Computed values

1. GaAs in F-43m, Be on Ga's site at the coherent twin boundary on (111), a rotation twin, charge -1: HSE06 on r²SCAN geometries (VASP) (remark: not checked against measurements; uncertain by about 0.005 eV from the potential step across the fault) segregation energy (on the site nearest the fault plane, negative if bound, from the side of the polar fault on which the guest's energy is lower) 0.028 eV, segregation energy (on the lowest site near the fault, negative if bound, from the side of the polar fault on which the guest's energy is lower) -0.001 eV
2. amorphous InGaZnO_x (In/Ga/Zn molar ratio 2/1/2), In atom (bonded to 5 O and 1 H; to 6 O without the defect; 2.24 Å from the defect) at an O vacancy holding one H (charge +1; as H on metal; the missing O was bonded to 2 In and 2 Zn; nearest metals Zn at 1.8 Å, Zn at 1.9 Å, In at 2.2 Å, In at 2.6 Å and Ga at 3.4 Å): HSE06 on r²SCAN geometries (remark: such values missed their lab check, which had only other elements; a learned potential made the glass) quadrupole coupling C_Q of ¹¹⁵In -217 MHz
3. gas-phase dissociative ionization e⁻ + LaCl3(SMe2) → LaCl3⁺ + Me2S + 2 e⁻: r²SCAN-D4//ωB97X-D3(BJ) (remark: not checked against measurements) thermochemical threshold energy at 0 K 10.94 eV
4. ZrSi (zirconium monosilicide) in Cmcm, no. 63, stoichiometric composition: r²SCAN + transition-state theory with r²SCAN vibrations (remark: this method missed its lab check on diffusion in compounds; a lower path may exist) Arrhenius activation energy at 300 °C of the net-transport (not tracer) diffusivity of Zr (along b) 6.78 eV, log10 of the net-transport (not tracer) diffusivity of Zr in cm²/s at 100 °C (along b) -90.4, log10 of the net-transport (not tracer) diffusivity of Zr in cm²/s at 300 °C (along b) -58.5, log10 of the net-transport (not tracer) diffusivity of Zr in cm²/s at 400 °C (along b) -49.6, prefactor of the net-transport (not tracer) diffusivity of Zr (along b) 10 cm²/s, activation volume of the net-transport (not tracer) diffusivity of Zr (along b) 2.04 atomic volumes
5. low-density amorphous structure of InGaZnO₄ at 5.24 grams per cubic centimetre, In atom (bonded to 5 O; 3.30 Å from the defect) at interstitial H (charge -1; as a hydroxyl; nearest metals Zn at 2.5 Å, In at 2.7 Å, In at 2.7 Å, Zn at 3.1 Å and In at 3.3 Å): HSE06 on r²SCAN geometries (remark: such values missed their lab check, which had only other elements; a learned potential made the glass; it may ionize in a larger cell; metals trap two of the electrons, and in HSE06 such forms are almost never as stable as charge +1; includes a lasting rearrangement of the glass) quadrupole coupling C_Q of ¹¹⁵In 301 MHz
6. the gas-phase dissociative electron attachment e⁻ + IrF(CO)3 → Ir(CO)3 + F⁻: ωB97M-V//ωB97X-D3(BJ) (remark: not checked against measurements) thermochemical threshold energy at 0 K 1.39 eV
7. ferroelectric orthorhombic hafnium(IV) oxide, v_O, charge -1, spin 1/2, on the O site with 4 Hf at a mean 2.18 Å, about C1 symmetry, nucleus: Hf with 7 O at 2.03 to 2.26 Å, 5.86 Å from the atom with the most spin: hybrid DFT (HSE06) (remark: hardly checked against measurements for such a metal; the electron may be partly the host's own; the orbital term is left out, and may be large; the isotropic part lacks core polarization) principal ¹⁷⁷Hf hyperfine value (smallest in size) 9.74 MHz, principal ¹⁷⁷Hf hyperfine value (middle in size) 9.94 MHz, principal ¹⁷⁷Hf hyperfine value (largest in size) 11.0 MHz
8. missing O atom with 2 H atoms added, near the boundary of amorphous HfO₂ on amorphous In₂O₃, in the amorphous HfO₂, 2.0 Å away from interface 1: DFT (r2SCAN) (remark: one site in one model; a lower structure may be missing; the passivant doesn't stay bonded at the defect; not checked against measurements) binding energy (positive if bound) relative to 2 separate atoms of interstitial H 5.4 Å into the amorphous HfO2 (Fermi level at the VBM of amorphous In2O3) 0.91 eV, binding energy (positive if bound) relative to 2 separate atoms of interstitial H 5.4 Å into the amorphous HfO2 (Fermi level at the CBM of amorphous In2O3) 0.91 eV
9. elementary step W(OH)* + * → WO* + H* on W(110): harmonic transition-state theory on optB88-vdW//rev-vdW-DF2 (remark: the same calculation in rev-vdW-DF2 missed its lab check on barriers) log10 of the forward rate constant in s⁻¹ (200 °C) 3.1, log10 of the forward rate constant in s⁻¹ (300 °C) 4.6, log10 of the forward rate constant in s⁻¹ (400 °C) 5.7, log10 of the backward rate constant in s⁻¹ (300 °C, per site at unit coverages) 0.0
10. polar o-Hf₀.₅Zr₀.₅O₂ with 6.25% of the cations replaced by Ti, film constrained in plane to the (111) net of the polar phase, biaxially strained by +2%, own lowest-energy orientation, alloy modeled by one Hf₁₅Zr₁₅Ti₂O₆₄ SQS: r²SCAN+rVV10 effective coordination number of O 3.3, mean bond length of O 2.129 Å
11. NiAl (nickel monoaluminide) in Pm-3m, no. 221, ledge along [1-10] on the (110)-oriented surface, single-height step on vicinal (2 2 -1) with 5.7 Å wide terraces, no reconstruction, PBEsol lowest-energy edge at midpoint chemical potentials, minimum coordination number 7 at Al, 0.5 extra Al atoms per repeat unit with respect to the bulk and terraces: DFT (PBEsol) (remark: such dipoles came out smaller than the few measured ones) step dipole moment per period (positive if it lowers the work function) 0.217 D
12. Si-O bond breaking by OH⁻(aq) in a cluster model of hydrogen silsesquioxane (SiH₂(OSiH₃)-OSiH₃), plus 3 explicit H2O, etchant conc. 1 M, proceeding associatively: ωB97M-V/C-PCM//B3LYP-D4 (remark: this method missed its lab check) Gibbs energy barrier at 25 °C (largest rise from the reactants or any minimum reached first) 44.2 kJ/mol, log10 of the Eyring rate per bond in s⁻¹ (25 °C, 1 mol/L of etchant) 5.0
13. amorphous InGaZnO_x (In/Ga/Zn molar ratio 1/3/6), Zn atom (bonded to 4 O; 3.03 Å from the defect) at an O vacancy (charge 0; the missing O was bonded to 2 Ga and 1 Zn; nearest metals Ga at 1.3 Å, Ga at 1.3 Å, Zn at 3.0 Å, Zn at 3.0 Å and Zn at 3.5 Å): DFT (r2SCAN) (remark: not checked against measurements; a learned potential made the glass; includes a lasting rearrangement of the glass; with the core hole its sign may differ) initial-state Zn 1s binding-energy shift (relative to its element's mean in the defect-free film) -0.02 eV, initial-state Zn 1s binding-energy shift (relative to the same atom without the defect) -0.08 eV
14. F at an interstitial site in amorphous In-Ga-Zn oxide (In:Ga:Zn = 1:2:1 at. ratio), q = -1, μ3-fluoride, In–F = 2.12 Å, Zn–F = 2.14 and 2.31 Å: DFT (r2SCAN) (remark: a learned potential made the glass) highest harmonic wavenumber of the defect's atoms, with the host held 386 cm-1, Bader charge of that F -0.80 e
15. (100) HfF₄ surface, reaction Hf(SCH3)3* + F* → Hf vacancy + HfF(SCH3)3(g) at a top Hf atom (originally bonded to 6 F), simulation cell with a 1.52 nm² cross-section parallel to the surface: RPBE//r²SCAN+rVV10 (remark: not checked against measurements; a state may be metastable) desorption energy of the etch product 0.31 eV
16. GaP in F-43m, 90° Shockley partial, Burgers vector 1/6⟨112⟩, line along ⟨110⟩, glide plane (111), core structure: glide set, with the single-period reconstruction, dipole array with cores 19 Å apart: HSE06 on r²SCAN geometries (remark: this method missed its lab check; the cell has little or no gap, so it may not be converged) highest filled level above the bulk valence band (over both cores, with a bulk gap of 2.23 eV) 0.65 eV, lowest empty level above the bulk valence band (over both cores, with a bulk gap of 2.23 eV) 1.10 eV
17. amorphous Al₂O₃ with 7.2×10¹⁴ OH/cm², GaCl3 adsorbed, cell footprint 1.11 nm²: transition-state theory on rev-vdW-DF2//r²SCAN+rVV10 (remark: not checked against measurements; includes a surface proton's move; one patch of a glass that a learned potential made; the slab has a lower form) Arrhenius activation energy of molecular desorption (250 °C) 1.72 eV, log10 of the rate constant of molecular desorption in s⁻¹ (150 °C) -3.3, log10 of the rate constant of molecular desorption in s⁻¹ (250 °C) 0.7, log10 of the rate constant of molecular desorption in s⁻¹ (350 °C) 3.3, log10 of the rate constant of molecular desorption in s⁻¹ (450 °C) 5.2
18. m-ZrO₂ (-111) slab in vacuum (P21/c, 5 cation layers), biaxially strained by +3%, no adsorbates: LDA on r²SCAN+rVV10 geometries (remark: not checked against measurements) surface energy (mean of both faces, relative to the equally strained crystal) 1.4 J/m², energy relative to the bulk monoclinic (P21/c) phase without strain 526.4 meV per cation, energy of the equally strained crystal that it was cut from relative to the bulk monoclinic (P21/c) phase without strain 115.5 meV per cation, magnitude of the difference between its faces' vacuum levels 0.00 eV
19. substrate-free 1L-InSe with one adsorbed Se atom: rev-vdW-DF2 most stable charge with Fermi level in mid gap 0.00 e
20. HfSiO₄ on (001) silicon, O atom (bonded to 2 Si at 1.64 Å with an angle of 142°; 4.1 Å from the defect's centre; 0.1 Å into the Si from the interface) at a Si dangling bond (backed by three Si) (charge +1; 1.0 Å into the Si from the interface) in a stack: PBEsol ΔSCF on HSE06 geometries (remark: atoms' shifts narrowly missed their lab check; one small model of the interface; includes this model's interface dipole) core-level O 1s binding-energy shift (relative to the mean line inside the amorphous HfSiO4 without the defect) -0.21 eV, initial-state part of the O 1s shift (relative to the mean line inside the amorphous HfSiO4 without the defect) 0.50 eV, final-state (screening) part of the O 1s shift (relative to the mean line inside the amorphous HfSiO4 without the defect) -0.71 eV
21. 2H-tungsten(IV) selenide, nearest-neighbor v_W–O_Se pair, 2H polytype, experimental lattice constants, charge state -2: DFT (r2SCAN) (remark: the ground state's spin is unsure) Bader charge of W (mean over 2 atoms 2.4 Å from the defect's centre) 1.46 e, Bader charge of Se (one atom 2.6 Å from the defect's centre) -0.55 e, Bader charge of Se (mean over 2 atoms 2.8 Å from the defect's centre) -0.53 e, Bader charge of Se (one atom 3.3 Å from the defect's centre) -0.51 e, Bader charge of Se (mean over 2 atoms 3.4 Å from the defect's centre, the lower in value of 2 sorts there) -0.58 e, Bader charge of Se (one atom 3.4 Å from the defect's centre, the higher in value of 2 sorts there) -0.52 e
22. Σ7 (321)[-111] symmetric tilt grain boundary in CsCl-type RhAl: DFT (r2SCAN) (remark: not checked against measurements) grain boundary energy 1.341 J/m², excess volume per area 0.37 Å
23. the gas-phase dissociative electron attachment e⁻ + AlMe(NEtMe) → Al(NEtMe) + CH3⁻: r²SCAN-D4//ωB97X-D3(BJ) (remark: not checked against measurements) thermochemical threshold energy at 0 K 1.89 eV
24. interstitial H near SiO₂ on Si-strained Si₀.₇₅Ge₀.₂₅(001), site in a-SiO₂ at 5.6 Å from interface no. 1, bound to 1 O in the +1 state and to 1 Si in the -1 state: HISS (remark: one site in one model; its depth differs with its charge; the same calculation in HSE06 missed its lab check) effective correlation energy U (charge 0) -1.03 eV
25. regular O atom near the amorphous Al₂O₃/bixbyite In₂O₃(001) heterojunction, 0.0 Å into the amorphous Al2O3 from interface 2, total charge +1, reaction: O-H → H on another O, sought towards the channel's middle: DFT (r2SCAN) (remark: one path at one site in one model; the products have a lower arrangement; not checked against measurements) reverse barrier 1.00 eV, reaction energy (final less initial state) -0.90 eV
26. fluorinated β-Ga2O3(010), with 2.9 terminal F and 8.7 bridging F per nm², surface Ga atom (bonded to 2 O and 3 F; 1.2 Å below the surface's top heavy atom; one of 4 alike): r²SCAN on r²SCAN+rVV10 geometries (remark: the surface is metastable, as it has a lower form) Bader charge of Ga (ground state) 2.06 e, Bader charge of Ga (with the core hole, counting its charge) 2.46 e
27. otherwise hydrogen-terminated Si(001) 2x1 surface, reaction SiH2Cl2(g) → SiH2Cl* + Cl* (dissociative adsorption; SiH2Cl goes to the Si atom and Cl to the Ga atom) at the two atoms of one dimer (bare Si and bare Ga), cell cross-section 2.36 nm² parallel to the surface: HSE06-D3(BJ)//r²SCAN+rVV10 (remark: not checked against measurements) adsorption energy before reaction (negative if bound) -0.59 eV, reaction energy (from the separated reactants to the product) -1.20 eV
28. ζ-diniobium pentoxide, P_O, 4e site, 2-fold Nb coordination, ⟨d⟩ = 1.93 Å: hybrid DFT (HSE06) (remark: a charge may not be stable; the host's gap is unsure; not checked against measurements) transition level above valence band (+4/-1) 3.43 eV, transition level below conduction band (+4/-1) 0.74 eV
29. gaseous TiFCl, name: chlorofluorotitanium: ωB97M-V//ωB97X-D3(BJ) vertical ionization energy 8.20 eV
30. interstitial H in amorphous In-Ga oxide (In:Ga = 1:2), mean over sites: HSE06 (relaxed in HSE06) + transition-state theory with r²SCAN prefactors (remark: a learned potential made the glass; not checked against measurements) log10 of the lowest-barrier hop's rate per second (charge +1, the proton moves to another O, at 100 °C) 3.8, log10 of the lowest-barrier hop's rate per second (charge +1, the proton moves to another O, at 250 °C) 6.0, log10 of the lowest-barrier hop's rate per second (charge +1, the proton moves to another O, at 400 °C) 7.6
31. amorphous InGaZnO_x (In/Ga/Zn molar ratio 4/1/1), O atom (bonded to 2 In and 1 Zn; 2.96 Å from the defect) at an O vacancy (charge 0; the missing O was bonded to 3 In and 1 Zn; nearest metals In at 1.7 Å, In at 2.1 Å, Zn at 2.3 Å, In at 2.4 Å and Zn at 3.3 Å): DFT (r2SCAN) (remark: not checked against measurements; a learned potential made the glass; it may ionize in a larger cell; with the core hole its sign may differ) initial-state O 1s binding-energy shift (relative to its element's mean in the defect-free film) 0.06 eV, initial-state O 1s binding-energy shift (relative to the same atom without the defect) 0.18 eV
32. scission of surface-bound SiCl₂CH₃ into surface-bound CH₃ and SiCl₂ on Cu(111): RPBE//rev-vdW-DF2 (remark: not checked against measurements) reaction energy (each species adsorbed separately) 0.99 eV